r2SCAN meta-GGA gives Ca$_{2}$IrK$_{2}$O$_{6}$ in C2/m, no. 12 a m$_{e}$* (DOS) of 18 mₑ, a conduction-band effective DOS at 300 K of 1.8e+21 cm^-3, an energy of the next same-spin conduction band above the lowest conduction band of 0.00 eV, a hole effective mass of 12 mₑ, a m$_{h}$* (DOS) of 15 mₑ and a N$_{V}$ (300 K) of 1.4e+21 cm^-3.
r2SCAN meta-GGA gives Li4Ho3SbSe8 in R-3m a m$_{e}$* (DOS) of 1.2 mₑ, a conduction-band effective DOS at 300 K of 3.2e+19 cm^-3, a CB1–CB2 separation of 0.00 eV, a hole effective mass of 0.59 mₑ, a m$_{h}$* (DOS) of 1.9 mₑ and a N$_{V}$ (300 K) of 6.4e+19 cm^-3.
r2SCAN meta-GGA gives double perovskite BiCs$_{2}$F$_{6}$K a m$_{e}$* (DOS) of 4.8 mₑ, a conduction-band effective DOS at 300 K of 2.6e+20 cm^-3, a CB1–CB2 separation of 0.13 eV, a hole effective mass of 3.9 mₑ, a m$_{h}$* (DOS) of 7.8 mₑ and a N$_{V}$ (300 K) of 5.5e+20 cm^-3.
r²SCAN+U+rVV10 predicts that CrI$_{2}$·2H$_{2}$O in C2/m, no. 12 has a m$_{e}$* (DOS) of 1.9 mₑ, a conduction-band effective DOS at 300 K of 6.7e+19 cm^-3, an energy of the next same-spin conduction band above the lowest conduction band of 3.24 eV, a ΔE from CBM to opposite-spin CBM of 1.79 eV, a hole effective mass of 1.3 mₑ and a m$_{h}$* (DOS) of 4.1 mₑ.
r²SCAN+rVV10 predicts that C$_{14}$H$_{14}$O$_{2}$S$_{2}$ in C2/c, no. 15 has a m$_{e}$* (DOS) of 14 mₑ, a conduction-band effective DOS at 300 K of 1.3e+21 cm^-3, a CB1–CB2 separation of 0.00 eV, a hole effective mass of 4.0 mₑ, a m$_{h}$* (DOS) of 4.4 mₑ and a N$_{V}$ (300 K) of 2.3e+20 cm^-3.
r²SCAN+U predicts that Mn$_{2}$NbO$_{12}$V$_{3}$ in C2/m, no. 12 has a m$_{e}$* (DOS) of 2.8 mₑ, a conduction-band effective DOS at 300 K of 1.2e+20 cm^-3, an energy of the next same-spin conduction band above the lowest conduction band of 0.02 eV, a ΔE from CBM to opposite-spin CBM of 0.23 eV, a hole effective mass of 1.4 mₑ and a m$_{h}$* (DOS) of 1.2 mₑ.
r2SCAN meta-GGA predicts that MgO$_{6}$RuYb$_{2}$ in R$\bar{3}$, no. 148 has a m$_{e}$* (DOS) of 26 mₑ, a conduction-band effective DOS at 300 K of 3.4e+21 cm^-3, an energy of the next same-spin conduction band above the lowest conduction band of 0.16 eV, a hole effective mass of 37 mₑ, a m$_{h}$* (DOS) of 18 mₑ and a N$_{V}$ (300 K) of 1.9e+21 cm^-3.
r²SCAN+rVV10 gives MgCd3Te4 in P-43m a m$_{e}$* (DOS) of 0.13 mₑ, a conduction-band effective DOS at 300 K of 1.1e+18 cm^-3, a CB1–CB2 separation of 1.18 eV, a hole effective mass of 0.67 mₑ, a m$_{h}$* (DOS) of 2.1 mₑ and a N$_{V}$ (300 K) of 7.4e+19 cm^-3.
r2SCAN meta-GGA predicts that GdSb2O4Cl in P4/mmm has a m$_{e}$* (DOS) of 0.30 mₑ, a conduction-band effective DOS at 300 K of 4.1e+18 cm^-3, an energy of the next same-spin conduction band above the lowest conduction band of 2.05 eV, a hole effective mass of 0.87 mₑ, a m$_{h}$* (DOS) of 1.6 mₑ and a N$_{V}$ (300 K) of 4.9e+19 cm^-3.
r²SCAN+rVV10 gives C$_{8}$H$_{3}$Cl$_{2}$CuNO$_{4}$ in P2$_{1}$/c, no. 14 a m$_{e}$* (DOS) of 22 mₑ, a conduction-band effective DOS at 300 K of 2.7e+21 cm^-3, an energy of the next same-spin conduction band above the lowest conduction band of 0.00 eV, a hole effective mass of 6.2 mₑ, a m$_{h}$* (DOS) of 4.8 mₑ and a N$_{V}$ (300 K) of 2.6e+20 cm^-3.
r2SCAN meta-GGA predicts that AgGe$_{2}$InO$_{6}$ in C2/c, no. 15 has a m$_{e}$* (DOS) of 0.29 mₑ, a conduction-band effective DOS at 300 K of 3.9e+18 cm^-3, a CB1–CB2 separation of 3.18 eV, a hole effective mass of 9.5 mₑ, a m$_{h}$* (DOS) of 12 mₑ and a N$_{V}$ (300 K) of 1e+21 cm^-3.
r2SCAN meta-GGA predicts that Na3Ca2BiO6 in Fddd has a m$_{e}$* (DOS) of 0.53 mₑ, a conduction-band effective DOS at 300 K of 9.6e+18 cm^-3, a CB1–CB2 separation of 0.71 eV, a hole effective mass of 4.6 mₑ, a m$_{h}$* (DOS) of 8.3 mₑ and a N$_{V}$ (300 K) of 6e+20 cm^-3.
r²SCAN+U gives Ba$_{2}$MoNpO$_{6}$ in C2/m, no. 12 a m$_{e}$* (DOS) of 4.3 mₑ, a conduction-band effective DOS at 300 K of 2.3e+20 cm^-3, an energy of the next same-spin conduction band above the lowest conduction band of 0.05 eV, a hole effective mass of 4.2 mₑ, a m$_{h}$* (DOS) of 5.4 mₑ and a N$_{V}$ (300 K) of 3.1e+20 cm^-3.
r2SCAN meta-GGA predicts that In$_{3}$K$_{2}$ in I4/mmm, no. 139 has a m$_{e}$* (DOS) of 0.59 mₑ, a conduction-band effective DOS at 300 K of 1.1e+19 cm^-3, a CB1–CB2 separation of 0.31 eV, a hole effective mass of 0.57 mₑ, a m$_{h}$* (DOS) of 1.5 mₑ and a N$_{V}$ (300 K) of 4.8e+19 cm^-3.
r²SCAN+U predicts that CoCrLa$_{2}$O$_{6}$ in P2$_{1}$/c, no. 14 has a m$_{e}$* (DOS) of 4.4 mₑ, a conduction-band effective DOS at 300 K of 2.3e+20 cm^-3, an energy of the next same-spin conduction band above the lowest conduction band of 0.00 eV, a ΔE from CBM to opposite-spin CBM of 0.26 eV, a hole effective mass of 4.3 mₑ and a m$_{h}$* (DOS) of 2.9 mₑ.
r2SCAN meta-GGA gives HfO$_{4}$Sr$_{2}$ in P4$_{2}$/ncm, no. 138 a m$_{e}$* (DOS) of 0.87 mₑ, a conduction-band effective DOS at 300 K of 2e+19 cm^-3, a CB1–CB2 separation of 0.00 eV, a hole effective mass of 5.5 mₑ, a m$_{h}$* (DOS) of 12 mₑ and a N$_{V}$ (300 K) of 1.1e+21 cm^-3.
r2SCAN meta-GGA gives KLiO$_{7}$P$_{2}$Zn in Pmc2$_{1}$, no. 26 a m$_{e}$* (DOS) of 0.55 mₑ, a conduction-band effective DOS at 300 K of 1e+19 cm^-3, a CB1–CB2 separation of 0.82 eV, a hole effective mass of 6.1 mₑ, a m$_{h}$* (DOS) of 7.7 mₑ and a N$_{V}$ (300 K) of 5.4e+20 cm^-3.
r²SCAN+rVV10 gives C$_{16}$H$_{12}$CdCl$_{2}$N$_{4}$O$_{2}$ in C2/c, no. 15 a m$_{e}$* (DOS) of 6.4 mₑ, a conduction-band effective DOS at 300 K of 4.1e+20 cm^-3, a CB1–CB2 separation of 0.00 eV, a hole effective mass of 21 mₑ, a m$_{h}$* (DOS) of 16 mₑ and a N$_{V}$ (300 K) of 1.6e+21 cm^-3.
r2SCAN meta-GGA predicts that F$_{2}$O$_{2}$PRb in Pnma, no. 62 has a m$_{e}$* (DOS) of 0.54 mₑ, a conduction-band effective DOS at 300 K of 1e+19 cm^-3, a CB1–CB2 separation of 1.80 eV, a hole effective mass of 14 mₑ, a m$_{h}$* (DOS) of 16 mₑ and a N$_{V}$ (300 K) of 1.7e+21 cm^-3.
r2SCAN meta-GGA gives double perovskite IrLiNd$_{2}$O$_{6}$ a m$_{e}$* (DOS) of 4.0 mₑ, a conduction-band effective DOS at 300 K of 2e+20 cm^-3, an energy of the next same-spin conduction band above the lowest conduction band of 0.00 eV, a hole effective mass of 13 mₑ, a m$_{h}$* (DOS) of 11 mₑ and a N$_{V}$ (300 K) of 9.5e+20 cm^-3.
r²SCAN+rVV10 gives C$_{7}$H$_{3}$NO$_{6}$U in P2$_{1}$/c, no. 14 a m$_{e}$* (DOS) of 29 mₑ, a conduction-band effective DOS at 300 K of 4e+21 cm^-3, a CB1–CB2 separation of 0.00 eV, a hole effective mass of 5.2 mₑ, an in-plane m$_{h}$* of 4.4 mₑ and a m$_{h}$* (DOS) of 4.7 mₑ.
r2SCAN meta-GGA gives As$_{2}$CsO$_{8}$Pa in P$\bar{3}$m1, no. 164 a m$_{e}$* (DOS) of 22 mₑ, a conduction-band effective DOS at 300 K of 2.6e+21 cm^-3, a CB1–CB2 separation of 0.31 eV, a hole effective mass of 3.8 mₑ, a m$_{h}$* (DOS) of 6.1 mₑ and a N$_{V}$ (300 K) of 3.7e+20 cm^-3.
r²SCAN+rVV10 predicts that AgCl$_{6}$Ta in R$\bar{3}$, no. 148 has a m$_{e}$* (DOS) of 4.5 mₑ, a conduction-band effective DOS at 300 K of 2.4e+20 cm^-3, a CB1–CB2 separation of 0.19 eV, a hole effective mass of 3.1 mₑ, a m$_{h}$* (DOS) of 8.9 mₑ and a N$_{V}$ (300 K) of 6.6e+20 cm^-3.
r2SCAN meta-GGA gives Ag$_{3}$AuF$_{6}$ in P2$_{1}$/c, no. 14 a m$_{e}$* (DOS) of 2.4 mₑ, a conduction-band effective DOS at 300 K of 9.3e+19 cm^-3, a CB1–CB2 separation of 0.10 eV, a hole effective mass of 6.6 mₑ, a m$_{h}$* (DOS) of 8.5 mₑ and a N$_{V}$ (300 K) of 6.3e+20 cm^-3.
r²SCAN+rVV10 gives Zn2P2Se6 in R-3 a m$_{e}$* (DOS) of 0.25 mₑ, a conduction-band effective DOS at 300 K of 3.1e+18 cm^-3, a CB1–CB2 separation of 0.80 eV, a hole effective mass of 0.69 mₑ, a m$_{h}$* (DOS) of 3.2 mₑ and a N$_{V}$ (300 K) of 1.4e+20 cm^-3.
r²SCAN+rVV10 predicts that Ag$_{2}$Cs$_{2}$Se$_{4}$Ti in C222, no. 21 has a m$_{e}$* (DOS) of 0.86 mₑ, a conduction-band effective DOS at 300 K of 2e+19 cm^-3, a CB1–CB2 separation of 0.34 eV, a hole effective mass of 0.81 mₑ, a m$_{h}$* (DOS) of 2.1 mₑ and a N$_{V}$ (300 K) of 7.6e+19 cm^-3.
r²SCAN+rVV10 gives KLaPb$_{2}$Se$_{4}$ in P2/m, no. 10 a m$_{e}$* (DOS) of 0.47 mₑ, a conduction-band effective DOS at 300 K of 8e+18 cm^-3, a CB1–CB2 separation of 0.42 eV, a hole effective mass of 0.84 mₑ, a m$_{h}$* (DOS) of 0.81 mₑ and a N$_{V}$ (300 K) of 1.8e+19 cm^-3.
r²SCAN+rVV10 gives AuRb$_{5}$Sb$_{2}$ in R$\bar{3}$m, no. 166 a m$_{e}$* (DOS) of 0.22 mₑ, a conduction-band effective DOS at 300 K of 2.6e+18 cm^-3, a CB1–CB2 separation of 1.06 eV, a hole effective mass of 1.7 mₑ, a m$_{h}$* (DOS) of 4.8 mₑ and a N$_{V}$ (300 K) of 2.6e+20 cm^-3.
r²SCAN+U predicts that Li$_{3}$Ni$_{2}$O$_{6}$Ru in C2/m, no. 12 has a m$_{e}$* (DOS) of 5.9 mₑ, a conduction-band effective DOS at 300 K of 3.6e+20 cm^-3, an energy of the next same-spin conduction band above the lowest conduction band of 0.41 eV, a hole effective mass of 2.2 mₑ, a m$_{h}$* (DOS) of 5.2 mₑ and a N$_{V}$ (300 K) of 3e+20 cm^-3.
r2SCAN meta-GGA gives Cu$_{3}$F$_{8}$ in P2$_{1}$/c, no. 14 a m$_{e}$* (DOS) of 6.7 mₑ, a conduction-band effective DOS at 300 K of 4.4e+20 cm^-3, an energy of the next same-spin conduction band above the lowest conduction band of 0.00 eV, a ΔE from CBM to opposite-spin CBM of 1.30 eV, a hole effective mass of 29 mₑ and a m$_{h}$* (DOS) of 17 mₑ.
r2SCAN meta-GGA gives AsF$_{4}$Tl in C2, no. 5 a m$_{e}$* (DOS) of 1.4 mₑ, a conduction-band effective DOS at 300 K of 4.1e+19 cm^-3, a CB1–CB2 separation of 0.29 eV, a hole effective mass of 3.1 mₑ, a m$_{h}$* (DOS) of 8.3 mₑ and a N$_{V}$ (300 K) of 6e+20 cm^-3.
r²SCAN+rVV10 predicts that ordered Hg$_{0.25}$Zn$_{0.75}$Te in Pmn2$_{1}$, no. 31 has a m$_{e}$* (DOS) of 0.095 mₑ, a conduction-band effective DOS at 300 K of 7.3e+17 cm^-3, a CB1–CB2 separation of 0.29 eV, a hole effective mass of 0.67 mₑ, a m$_{h}$* (DOS) of 0.85 mₑ and a N$_{V}$ (300 K) of 2e+19 cm^-3.